Computed values

At the r2SCAN meta-GGA level, GaSb (F-43m) with 6.25% of the Sb atoms replaced by Se (1.1×10²¹ cm⁻³) (periodic neutral dopants, pristine r2SCAN+rVV10 cell) (remark: rough, as the carriers share unlike valleys) shows a mean linear lattice strain if the cell were freed of -0.008 % and a linear lattice strain per dopant density of -0.07 Å³.
At the r2SCAN meta-GGA level, cubic Al3Sc (Pm-3m, cubic) (L1₂ structure, uniaxial deformation normal to (100) with the transverse lattice parameters held fixed) (remark: past the first instability in r2SCAN) shows a lowest phonon frequency (over a small supercell's wavevectors without the translations, negative if imaginary, at 15% tensile strain) of -2.03 THz and a lowest phonon frequency (over a small supercell's wavevectors without the translations, negative if imaginary, at 24% tensile strain) of -4.66 THz.
At the harmonic transition-state theory on RPBE//rev-vdW-DF2 level, the reaction Ru(dmbd)(CO)3* → Ru(dmbd)(CO)2* + CO* on Ru(10-15) precovered with 11.8 H per nm² (1.69 nm² cell, dmbd: 2,3-dimethylbutadiene) (remark: an adsorbed state may be short-lived; it may split as it lands; may be too fast, as any rise to the separated fragments isn't counted; the reactant is unbound in this method, so this means little) shows a log10 of the forward rate constant in s⁻¹ (200 °C) of 11.4, a log10 of the forward rate constant in s⁻¹ (300 °C) of 11.5 and a log10 of the forward rate constant in s⁻¹ (400 °C) of 11.6.
At the r2SCAN+rVV10 level, the etch step *HfBr2 + HBr(g) → *HfBr2-Br + H (on 1 O), where Br is shared with Hf (HBr splitting its H-Br bond; once the site has reacted with 2 HBr) on adsorbate-free m-HfO2(001) (cell area 1.06 nm²) (remark: the surface is metastable, as it has a lower form) shows a zero-point correction to the activation barrier (from the adsorbed state) of -0.03 eV, a zero-point correction to the transition-state energy (relative to the separated reactants) of 0.01 eV and a zero-point correction to the adsorption energy before reaction of 0.04 eV.
At the HSE06 hybrid DFT level, Cd on Sn's site in rutile SnO2 (P42/mnm) (charge -1, spin 1/2, about C2h symmetry, nucleus: Cd with 6 O at 2.15 to 2.23 Å, part of the defect, 2.15 Å from the atom with the most spin) (remark: the isotropic part lacks core polarization) shows an isotropic ¹¹¹Cd hyperfine coupling a of 437 MHz and an axial ¹¹¹Cd hyperfine coupling b (A∥ = a + 2b) of -65.6 MHz.
At the HSE06 hybrid DFT level, interstitial Rh in alpha-Al2O3 (R-3c) (charge +2, spin 1/2, about Ci symmetry, nucleus: Al with 6 O at 1.81 to 2.08 Å, 2.86 Å from the atom with the most spin, mean of 2 alike) (remark: the isotropic part lacks core polarization) shows an isotropic ²⁷Al hyperfine coupling a of -1.69 MHz and an axial ²⁷Al hyperfine coupling b (A∥ = a + 2b) of 0.62 MHz.
According to RPBE ΔSCF on r2SCAN+rVV10 geometries, a C atom (bonded to N and 3 C; one of 2 alike) of intact adsorbed W(NtBu)2(NMe2)2 on uncovered (110) face of molybdenum (0.65 nm⁻² coverage) (remark: not checked against measurements; partly dissociated, with a bond stretched by over 18%; at best metastable, as a reacted form is lower) has a core-level C 1s binding-energy shift (relative to C bonded to N and 3 C in gaseous W(NtBu)2(NMe2)2, after adding the adsorbate-free surface's work function) of -0.54 eV.
According to rev-vdW-DF2, the band of the O-H stretch of hydrogen-bonded OH bonded to Hf and two La (one mode per cell) at the reacting site before the step O-H* + O-HfCl3* → (O)2HfCl2* + HCl (earlier: HfCl4 binds at O-H and loses Cl as HCl) on hydroxylated hexagonal La2O3(0001), with 10.0 OH per nm² (1.2 nm² cell) (remark: one of several forms of this termination) has a mean length of the stretching bonds of 0.986 Å.